| formula | case | method | remark | O 1s binding energy shift in the initial-state approximation, relative to the O mean in the pristine film [eV] | O 1s BE shift (initial state only, same atom, defective minus pristine) [eV] |
|---|---|---|---|---|---|
| InGaZnO4 in the amorphous phase | O atom (bonded to 2 Ga and 2 Zn; 2.97 Å from the defect) at an O vacancy (charge +2; the missing O was bonded to 2 In and 2 Zn; nearest metals Zn at 2.1 Å, In at 2.3 Å, In at 2.4 Å, Zn at 2.6 Å and Ga at 3.2 Å) | DFT (r2SCAN) | not checked against measurements; a learned potential made the glass; without the cell's charged background, about 0.2 eV higher per unit of positive charge; with the core hole its sign may differ | 0.24 | 0.14 |